r2SCAN+rVV10 predicts that a Cl atom (bonded to 3 Mo of the surface; one of 2 alike) of reacted TiCl4 (split into Cl2Ti (on Mo and O) and 2 × Cl (on Mo)) on p(2×1)-O/Mo(110) (0.5 ML, threefold hollow) (θ = 0.89 nm⁻²) (remark: other products may be lower) has a shortest bond length Cl-Mo (to the surface) of 2.50 Å, a longest bond length Cl-Mo (to the surface) of 2.70 Å and a height above the adsorbate-free surface's top heavy atom of 0.9 Å.